At the optB88-vdW level, Mo2V3NbSi2 (Pmm2, #25) shows a density of states within about 0.4 eV of the Fermi energy of 0.811 states/eV per atom.
At the GGA-PBEsol level, a Pt atom occupying a Sn lattice site (Pt_{Sn}) in cobalt distannide (I4/mcm, #140) (site fraction 1/16) shows a density of states within about 0.4 eV of the Fermi energy of 0.675 states/eV per atom.
According to HSE12, a neutral Cu antisite on the Co site (Cu_{Co}) in Al6Cu2CoIr (P3m1, #156) (periodic cell with 40 atoms) has a density of states within about 0.4 eV of the Fermi energy of 0.171 states/eV per atom.
At the r²SCAN level, ReW3S4Se4 (Pmm2, #25) shows a density of states within about 0.4 eV of the Fermi energy of 0.186 states/eV per atom, a near-E_F spin polarization of 11.10 % and a highest spin magnetic moment among all atomic sites of 0.354 Bohr magnetons.
At the OFR2 level, InAl3Ru4La2B2 (I4mm, #107) shows a density of states within about 0.4 eV of the Fermi energy of 0.398 states/eV per atom.
According to r²SCAN, a neutral Au interstitial in Mg5AuZn2 (Fmmm) (32-atom cell) has a density of states within about 0.4 eV of the Fermi energy of 0.297 states/eV per atom.
According to r²SCAN+rVV10, a neutral Ga vacancy (V_{Ga}) in Ga2Rh5Ge (Pbam, #55) (periodic cell with 32 atoms) has a density of states within about 0.4 eV of the Fermi energy of 0.633 states/eV per atom.
At the GGA-PBEsol level, an Al atom occupying a Ge lattice site (Al_{Ge}) (site 3 of 7) in Ge7C (Pm, #6) (site fraction 1/28) shows a density of states within about 0.4 eV of the Fermi energy of 0.144 states/eV per atom.
At the HSE06 level, Zn4Pt4Sr3 (I-42m, #121) shows a density of states within about 0.4 eV of the Fermi energy of 0.295 states/eV per atom.
At the GGA-PBEsol level, AlCo4Ni3 (P4/mmm, #123) shows a density of states within about 0.4 eV of the Fermi energy of 1.168 states/eV per atom, a near-E_F spin polarization of -60.07 %, a highest spin magnetic moment among all atomic sites of 1.520 Bohr magnetons, a MCA energy (positive for easy-axis anisotropy) of 0.105 meV/atom, a MAE per unit volume (positive for easy-axis anisotropy) of 1.581 MJ/m³ and an orbital magnetic moment μ_L of the most magnetic species of 0.080 Bohr magnetons.
According to HSE06, a Zr atom occupying an Y lattice site (Zr_{Y}) in In8AuY2 (Cmmm, #65) (site fraction 1/6) has a density of states within about 0.4 eV of the Fermi energy of 0.365 states/eV per atom.
According to LDA, Sr2IrO4 (I4/mmm) has a density of states within about 0.4 eV of the Fermi energy of 0.446 states/eV per atom.
According to optB86b-vdW, Si3C2Ge (Pmn21, #31) has a density of states within about 0.4 eV of the Fermi energy of 0.126 states/eV per atom.
According to GGA-PBEsol, a neutral Zr vacancy (V_{Zr}) (site 1 of 3) in AlRu6Zr5 (Immm, #71) (periodic cell with 24 atoms) has a density of states within about 0.4 eV of the Fermi energy of 0.545 states/eV per atom.
At the GGA-PBEsol level, a neutral Ti antisite on the Cu site (Ti_{Cu}) (9-fold site) in Cu4TiMg (P4/mmm, #123) (periodic cell with 24 atoms) shows a density of states within about 0.4 eV of the Fermi energy of 0.681 states/eV per atom, a near-E_F spin polarization of 7.78 % and a highest spin magnetic moment among all atomic sites of 0.651 Bohr magnetons.
According to HISS, Pt8Ti (I4/mmm, #139) has a density of states within about 0.4 eV of the Fermi energy of 0.644 states/eV per atom.
According to r²SCAN+SOC, a Ta atom occupying a Rh lattice site (Ta_{Rh}) in CsCl-type InRh (Pm-3m, #221) (site fraction 1/16) has a density of states within about 0.4 eV of the Fermi energy of 0.501 states/eV per atom.
According to GGA-PBEsol, a Si atom occupying an Al lattice site (Si_{Al}) (14-fold site) in Al2Fe (Fd-3m, #227) (site fraction 1/16) (remark: doubtful: the cells may be in different spin or electronic states, so their differences needn't come from the stated change) has a density of states within about 0.4 eV of the Fermi energy of 0.623 states/eV per atom and a total magnetization of the cell of 0.249 Bohr magnetons.
According to optB88-vdW, Pt5Ni3Cu8 (C2/m) has a density of states within about 0.4 eV of the Fermi energy of 0.767 states/eV per atom.
At the LDA level, a Sb atom occupying a Si lattice site (Sb_{Si}) in Ti6Ge2Si (P31m, #157) (site fraction 1/6) shows a density of states within about 0.4 eV of the Fermi energy of 0.747 states/eV per atom.
At the HSE06 level, a neutral Mo antisite on the Zn site (Mo_{Zn}) in Zn3Mo (Pm-3m, #221) (periodic cell with 32 atoms) shows a density of states within about 0.4 eV of the Fermi energy of 0.182 states/eV per atom.
According to r²SCAN, Ta substituting for Ti in Ti8Co2PdSb4 (C2) (1 in 16) has a density of states within about 0.4 eV of the Fermi energy of 0.844 states/eV per atom.
At the LDA level, a Bi atom occupying an As lattice site (Bi_{As}) (site 4 of 4) in Zr7As4 (P-1, #2) (site fraction 1/16) shows a density of states within about 0.4 eV of the Fermi energy of 0.716 states/eV per atom.
According to HSE06, a neutral In vacancy in In3Sn (Pm-3m) (32-atom cell) (remark: doubtful) has a density of states within about 0.4 eV of the Fermi energy of 0.473 states/eV per atom.